Computed values

1. Cs3Mg2Cl7 (space group I4/mmm), p-type conduction: r2SCAN with spin–orbit coupling (remark: The holes are so heavy that they may hop rather than move in bands, which the calculation assumes) Seebeck coefficient α for a doping density of 1e+18/cm³ at 300 K 785 uV/K, Seebeck coefficient α for a doping density of 1e+19/cm³ at 300 K 587 uV/K, Seebeck coefficient α for a doping density of 1e+20/cm³ at 300 K 388 uV/K, Seebeck coefficient α for a doping density of 1e+21/cm³ at 300 K 185 uV/K
2. CoPdPt2O6 (space group Cmmm), at 300 K: r2SCAN+U κL ∥ a (within one 100 nm grain) 10 W m⁻¹ K⁻¹, κL along b in a single 100 nm grain 9.2 W m⁻¹ K⁻¹, lattice contribution to the thermal conductivity along c within one grain of size 100 nm 20 W m⁻¹ K⁻¹
3. ordered MgSiAs1.5P0.5 (space group C2): r²SCAN (remark: signs depend on the cell's orientation) piezoelectric constant e34 0.12 C m⁻², piezoelectric constant e36 0.03 C m⁻²
4. BaAuGa (space group P213): HSE06 with spin–orbit coupling intrinsic charge-carrier density (ni, 300 K) 6.8e+20 cm^-3, intrinsic charge-carrier density (ni, 600 K) 7.1e+20 cm^-3, intrinsic charge-carrier density (ni, 900 K) 7.9e+20 cm^-3